Computed values

Compound  Space group  System  Functional  Four-phonon contribution to the total scattering rate of heat-carrying phonons at 300 K (HSE06) [%]  Mean free path above which phonons carry half of the heat at 300 K (Boltzmann transport, HSE06) [nm]
dimolybdenum trioxide  P-31c  temperature: 300  DFT-HSE06  9  31.1